First-principles data

hexagonal AlN (P6$_{3}$mc, no. 186), WZ, [0001] compression, other σ$_{ij}$ = 0
functional: r²SCAN
transverse strain (along [2-1-10], at 0.8% compressive strain): 0.2 %
transverse strain (along [2-1-10], at 2% compressive strain): 0.4 %
transverse strain (along [2-1-10], at 4% compressive strain): 0.9 %
transverse strain (along [2-1-10], at 6% compressive strain): 1.5 %
transverse strain (along [2-1-10], at 8% compressive strain): 2.1 %
transverse strain (along [2-1-10], at 8.6% compressive strain): 2.4 %

interstitial Cu in amorphous Ta$_{3}$N$_{5}$, charge state +1, averaged over cells
functional: DD-PBE0 on r²SCAN geometries
remark: not checked against measurements; a learned potential made the glass; a lower path may be missing
barrier to migrate 10 Å from its lowest site: 1.79 eV

am-InGaZnO$_{4}$, In atom (bonded to 5 O; to 6 O without the defect; 2.59 Å from the defect) at an O vacancy (charge 0; the missing O was bonded to 3 In and 1 Ga; nearest metals Ga at 1.4 Å, In at 1.9 Å, In at 2.2 Å, In at 2.6 Å and Ga at 3.4 Å)
functional: HSE06 on r²SCAN geometries
remark: such values missed their lab check, which had only other elements; a learned potential made the glass
quadrupole coupling C_Q of ¹¹⁵In: -153 MHz

zinc-blende InAs (F-43m), interstitial Ag, with the pure elements as reservoirs
functional: r²SCAN+rVV10 with HSE06 band edges
remark: a lower state may be missing; not checked against measurements
formation energy with Fermi level in mid gap: 0.85 eV
most stable charge with Fermi level in mid gap: 1 e